| crystal | space group | case | functional | remark | result |
|---|---|---|---|---|---|
| gaseous Zr(NHtBu)(OMe)3 | - | name: (tert-butylamido)trimethoxozirconium | r²SCAN-D4//ωB97X-D3(BJ) | not checked against measurements | vertical ionisation energy (VIE) 7.61 eV; adiabatic ionization energy 7.14 eV |
| cubic C (carbon) | No. 227 | substitutional Ag dopant, charge -1, spin 1, about C3v symmetry, nucleus: C with 4 C at 1.54 to 1.56 Å, 2.97 Å from the atom with the most spin, mean of 3 alike | HSE | - | A_iso(¹³C) 4.82 MHz; ¹³C anisotropic hyperfine parameter b (A∥ = a + 2b) -0.52 MHz; site spin magnetisation (Voronoi-cell integration) 0.014 electrons; s-orbital spin population in the atom's PAW sphere 0.002 electrons; p-orbital spin population in the atom's PAW sphere 0.009 electrons |
| near-interface N_O in an a-HfO2/a-InGa3Zn2O8 stack | - | 1.5 Å into the amorphous InGa3Zn2O8 from interface 1, at a site bonded to 2 Ga + 1 Hf | r²SCAN | one site in one model; one charge is only metastable; the glass itself may hold the carrier; a nearby site is lower; a lower state of another sort isn't counted; includes a wider rearrangement of the stack; not converged with the cell's size; an unsure charge correction; the same calculation in HSE06 missed its lab check | +3/+2 trap level above the valence band edge of amorphous InGa3Zn2O8 1.91 eV |
| rutile titanium dioxide | No. 136 | Pt substituting for Ti, charge -2 | r²SCAN | such values missed their lab check, which had only other elements; the ground state's spin is unsure | initial-state Ti 2p core-level binding-energy shift relative to the perfect crystal, averaged over 2 atoms 3.0 Å from the defect center -0.22 eV; initial-state Ti 2p core-level binding-energy shift relative to the perfect crystal, averaged over 4 atoms 3.6 Å from the defect center -0.56 eV |
| AlN(0001) with 3/4 ML of F (1 ML = one per top-layer Al atom) | - | Cl atom (bonded to Zr; one of 2 alike) of intact adsorbed ZrCl4, coverage 1.00 per nm² | r²SCAN ΔSCF on r²SCAN+rVV10 geometries | not checked against measurements; the slab has an unscreened polarization field; a bond of the surface opens | Cl 2p3/2 XPS chemical shift referenced to the Cl atom bonded to Zr in the free ZrCl4 molecule -1.13 eV; Cl 2p3/2 binding-energy shift excluding final-state relaxation, relative to Cl bound to Zr in gaseous ZrCl4 -0.14 eV; electronic relaxation part of the chlorine 2p3/2 XPS shift, referenced to Cl attached to Zr in ZrCl4 vapour -0.99 eV |
| amorphous Al2O3/amorphous SiO2 heterostructure | - | Al atom (bonded to 4 O at 1.73 to 1.85 Å; 2.3 Å from the defect's centre; 3.6 Å into the amorphous Al2O3 from the interface) at an O vacancy (charge 0; 5.2 Å into the amorphous Al2O3 from the interface) in a stack | HSE06 ΔSCF | atoms' shifts narrowly missed their lab check; one small model of the interface; the frozen core made Al's shifts 12% off in test molecules | change in the same atom's Al 2p binding energy on introducing the defect -0.38 eV |
| HfN | Fm-3m | interstitial Ar, most stable site, Ar takes a site of N and pushes that atom out, Ar next to 4 N and 6 Hf, host N displaced off the lattice sites, Ar taken from Ar gas | r²SCAN | not checked against measurements; the small cell strains the interstitial, raising its energy | heat of solution without zero-point correction 13.80 eV; ZPE-corrected solution energy 13.86 eV |
| wurtzite zinc oxide | No. 186 | pair made of a Li interstitial defect and N substituting for O, charge 0, Cs symmetry, local vibrational mode: the 3rd highest of 6, mainly a stretch of Zn-N | r²SCAN | may lie within the host's longitudinal optical band | proportion of the vibrational mode's kinetic energy localised on the nitrogen of the defect 0.77; kinetic energy fraction of the mode localized on a Zn neighbor at 1.95 Å from the defect N 0.03; angle of the mode eigenvector to the crystallographic c axis at the defect's nitrogen atom 15 deg |
| Si vacancy near the 4H-SiC/nitrided SiO2 interface, polar faces | - | 0.6 Å into the 4H-SiC from interface 1, the Si face, (0001), of 4H-SiC against nitrided SiO2, at a site bonded to 3 C + 1 N | r²SCAN | one site in one model; shallow levels aren't counted; the defect moves or rebonds away from this site; a broken-symmetry spin state | favoured charge state with the Fermi energy at the 4H-SiC VBM 2 e; stable charge state at the CBM of 4H-SiC -2 e |
| amorphous InGaZnO4 surface at a coverage of 6.9 OH per nm² | - | C atom (bonded to N and 3 C; C-N 1.47 Å, C-C 1.53 Å) of intact adsorbed SiH2(NHtBu)2, coverage 0.43 per nm² | HSE06 ΔSCF on r²SCAN+rVV10 geometries | not checked against measurements; one small patch, and a learned potential made the glass; the surface is metastable, as it has a lower form; a bond of the surface opens | core-level C 1s binding-energy shift (relative to C bonded to N and 3 C in gaseous SiH2(NHtBu)2) -0.88 eV |
| antipolar orthorhombic (Pbca) Hf0.5Zr0.5O2 with Sc on 3.12% of the cation sites and P on 3.12% of the cation sites | - | stress-free, one quasi-random Hf15Zr15ScPO64 cell | r²SCAN | not checked against measurements | pseudocubic lattice parameter, shortest axis 5.024 Å; pseudocubic lattice parameter bpc, with apc ≤ bpc ≤ cpc 5.095 Å; pseudocubic long-axis length 5.262 Å |
| amorphous multicomponent oxide with In, Ga and Zn cations in a mole ratio of 10:1:1 | - | O atom (bonded to 3 In at 2.09 to 2.12 Å), defect-free, quenched sample 6 | r²SCAN | such values missed their lab check; a learned potential made the glass | C_Q(¹⁷O) 4.94 MHz; asymmetry parameter of the nuclear quadrupole interaction 0.49 |